crystal, space group, case, theory, remark, result
FeCoAs4, "P2/m, no. 10", "neutral As monovacancy (VAs) (next to 1 As, 2 Co and 1 Fe), periodic cell with 24 atoms", TM, -, spin polarisation near the Fermi level 11.42 %; net spin magnetisation per cell 1.016 Bohr magnetons; largest on-site spin moment 0.828 Bohr magnetons
Sc4ZnN3, "P6_3/mmc, no. 194", "Fe substituting for Zn (FeZn), doped with 25% iron", r²SCAN, "doubtful: the run may have ended in a false, metastable or unconverged electronic or spin state", spin polarisation near the Fermi level -4.69 %; net spin magnetisation per cell 1.438 Bohr magnetons
TaMn2Si, Fm-3m, "Zn substituting for Si, 1 in 8", HSE12, -, spin polarisation near the Fermi level -99.99 %; net spin magnetisation per cell 10 Bohr magnetons
hexagonal pentavanadium trisilicide, -, "Ti substituting for vanadium (Ti_V) (15-fold site), 1 of 20 replaced", r2SCAN+rVV10, "doubtful: the cells may be in different spin or electronic states, so their differences needn't come from the stated change", spin polarisation near the Fermi level -1.28 %; net spin magnetisation per cell 0.358 Bohr magnetons; largest on-site spin moment 0.958 Bohr magnetons
Cr4AuGeC2, "P-6m2, no. 187", "Sb substituting for Cr (SbCr) (site 2 of 2), 1 of 16 replaced", r²SCAN, doubtful, spin polarisation near the Fermi level 14.72 %; largest on-site spin moment 2.679 Bohr magnetons
AgCuAl6, "Fm-3m, no. 225", "Mn substituting for Cu (MnCu), 1 of 4 replaced", r²SCAN, doubtful, spin polarisation near the Fermi level -0.92 %
Sr2LaCoMnO7, "I4mm, no. 107", "neutral Sr monovacancy (VSr) (9-fold site), periodic cell with 48 atoms", GGA-PBEsol, doubtful, spin polarisation near the Fermi level -31.38 %; net spin magnetisation per cell 16.55 Bohr magnetons
cubic Laves phase YbFe2, "Fd-3m, no. 227", "neutral Yb monovacancy (VYb), periodic cell with 24 atoms", r²SCAN, -, spin polarisation near the Fermi level -81.68 %; net spin magnetisation per cell 40.04 Bohr magnetons; largest on-site spin moment 2.716 Bohr magnetons
RhNi3(111) surface, "Pm-3m, no. 221", film thickness 8.2 Å, LDA, -, spin polarisation near the Fermi level -41.02 %; largest on-site spin moment 0.683 Bohr magnetons
YbCoIn5, "P4/mmm, no. 123", "neutral interstitial Co (Co_i), periodic cell with 28 atoms", r²SCAN, -, spin polarisation near the Fermi level -4.30 %; largest on-site spin moment 1.677 Bohr magnetons
Ti2Ni9Zn, "P4/mmm, no. 123", "neutral antisite Ni on the Zn sublattice (NiZn), periodic cell with 48 atoms", GGA-PBEsol, -, spin polarisation near the Fermi level -21.97 %
YbCoNiSi2, "F222, no. 22", -, r²SCAN, 4f moments left out, spin polarisation near the Fermi level 14.38 %; largest on-site spin moment 0.867 Bohr magnetons
Ir2Ni10Cu3Au, "Pmmm, no. 47", -, GGA-PBEsol, doubtful, spin polarisation near the Fermi level -14.56 %; largest on-site spin moment 0.208 Bohr magnetons
TiMoWO9, "P4mm, no. 99", -, GGA-PBEsol, -, spin polarisation near the Fermi level -43.60 %; largest on-site spin moment 0.589 Bohr magnetons
EuAgSeF, -, "slab cut parallel to the (101) plane, ~11 Å thick, outermost Se replaced by Te", GGA-PBEsol, -, spin polarisation near the Fermi level 98.15 %; largest on-site spin moment 6.725 Bohr magnetons
cubic Laves phase NbCo2, -, "Hf substituting for Nb (HfNb), 1 of 8 replaced", r²SCAN, -, spin polarisation near the Fermi level -1.90 %; largest on-site spin moment 1.505 Bohr magnetons